First-principles data

Compound, System, Method, Remark, Axial hyperfine parameter b for ¹⁸³W (with A∥ = a + 2b) [MHz]
germanium (Ge), "substitutional tungsten, at the measured lattice, charge 0, spin 1, about Td symmetry, nucleus: W with 4 Ge at 2.48 Å, part of the defect and with the most spin", HSE06, "transition-metal guests' couplings missed their lab check; the orbital term is left out, and may be large; the isotropic part lacks core polarization; in a test radical the isotropic part was over 25% off the all-electron value", 0.00